Calculated properties

We ran ωB97M-V//r²SCAN+rVV10 on the reaction Hf* + TaCl5(g) → [1 Ta in Hf's place, with 1 Cl adsorbed]* + HfCl4(g) at a top Hf atom (originally bonded to 5 O) on clean surface of amorphous HfO2 (1.19 nm² slab cell) (remark: not checked against measurements; one patch of a glass that a learned potential made) and found that its conversion reaction energy is -1.29 eV.